DFT results

trigonal TiPt$_{2}$Se$_{6}$ [P$\bar{3}$m1, trigonal], ε_[1$\bar{1}$00] = -1.2%, uniaxial
functional: PBE+D3(BJ)
mean lateral strain ε$_{lat}$: 0.417 %

tetragonal MnFe$_{6}$Pt$_{2}$Pd [P4mm, tetragonal], ε_[001] = +1%, uniaxial
functional: DFT-PBEsol
mean lateral strain ε$_{lat}$: -0.416 %

hexagonal Na$_{2}$SrSnO$_{4}$ [P$\bar{6}$m2, hexagonal], ε_[0001] = -0.8%, uniaxial
functional: DFT-PBE
mean lateral strain ε$_{lat}$: 0.142 %

tetragonal LaCu$_{2}$Si$_{2}$ [I4/mmm, tetragonal], ε_[110] = +4.5%, uniaxial
functional: DFT (r2SCAN)
mean lateral strain ε$_{lat}$: -1.204 %

trigonal TiTaTe$_{4}$ [P$\bar{3}$m1, trigonal], ε_[11$\bar{2}$0] = -4.5%, uniaxial
functional: PBE+D3(BJ)
mean lateral strain ε$_{lat}$: 1.371 %

tetragonal ordered Cd$_{0.25}$Hg$_{0.25}$Zn$_{0.5}$Te [I$\bar{4}$, tetragonal], ε_[110] = +0.75%, uniaxial
functional: DFT-PBEsol
mean lateral strain ε$_{lat}$: -0.239 %

trigonal WSiC$_{2}$ [P3m1, trigonal], ε_[11$\bar{2}$0] = -1.5%, uniaxial
functional: DFT-PBEsol
mean lateral strain ε$_{lat}$: 0.341 %

BaSnF₄ [P4/nmm, tetragonal], uniaxial [110] strain of +1%
functional: PBE+D3(BJ)
mean lateral strain ε$_{lat}$: -0.409 %

LuLaIr6B4 [P6/mmm], +1.5% uniaxial strain along [0001]
functional: DFT-PBE
mean lateral strain ε$_{lat}$: -0.406 %

trigonal ordered Ge$_{0.75}$Si$_{0.25}$ [P$\bar{3}$m1, trigonal], ε_[0001] = +0.8%, uniaxial
functional: DFT-PBE
mean lateral strain ε$_{lat}$: -0.105 %

trigonal In$_{5}$GaN$_{6}$ [P31m, trigonal], ε_[1$\bar{1}$00] = +2%, uniaxial
functional: DFT (LDA)
mean lateral strain ε$_{lat}$: -0.630 %

rhombohedral ScTlSe$_{2}$ [R$\bar{3}$m, rhombohedral], ε_[0001] = -2.4%, uniaxial
functional: DFT-PBEsol
mean lateral strain ε$_{lat}$: 0.771 %

MoP [P-6m2], +0.8% uniaxial strain along [0001]
functional: DFT-PBEsol
mean lateral strain ε$_{lat}$: -0.257 %

tetragonal ordered HgCl$_{0.5}$I$_{0.5}$ [I4mm, tetragonal], ε_[110] = +2%, uniaxial
functional: r2SCAN+D3(BJ)
mean lateral strain ε$_{lat}$: -0.110 %

trigonal ordered In$_{0.5}$Al$_{0.5}$N [P3m1, trigonal], ε_[0001] = -1%, uniaxial
functional: DFT-PBE
mean lateral strain ε$_{lat}$: 0.253 %

Al2NP [R3m], +2% uniaxial strain along [1-100]
functional: DFT-PBEsol
mean lateral strain ε$_{lat}$: -0.488 %

tetragonal Ba$_{3}$In$_{2}$O$_{6}$ [I4/mmm, tetragonal], ε_[001] = +1.2%, uniaxial
functional: DFT-PBEsol
mean lateral strain ε$_{lat}$: -0.282 %

rhombohedral ordered Ga$_{0.2}$Al$_{0.8}$As [R3m, rhombohedral], ε_[0001] = -1.2%, uniaxial
functional: DFT-PBEsol
mean lateral strain ε$_{lat}$: 0.256 %

ψ-Au$_{3}$In$_{2}$, ε_[11$\bar{2}$0] = +1%, uniaxial
functional: DFT-PBE
mean lateral strain ε$_{lat}$: -0.476 %

hexagonal MgAu$_{2}$Al [P6$_{3}$/mmc, hexagonal], ε_[0001] = -2%, uniaxial
functional: DFT-PBE
mean lateral strain ε$_{lat}$: 0.423 %

LiFeP [P4/nmm], -3% uniaxial strain along [001]
functional: DFT (r2SCAN)
mean lateral strain ε$_{lat}$: 0.581 %

tetragonal Ir$_{2}$Pd [I4/mmm, tetragonal], ε_[001] = -1%, uniaxial
functional: DFT-PBE
mean lateral strain ε$_{lat}$: 0.319 %

hexagonal TiWCP [P$\bar{6}$m2, hexagonal], ε_[0001] = +0.5%, uniaxial
functional: DFT-PBE
mean lateral strain ε$_{lat}$: -0.178 %

wurtzite BP [P63mc], -3% uniaxial strain along [11-20]
functional: DFT-PBE
mean lateral strain ε$_{lat}$: 0.278 %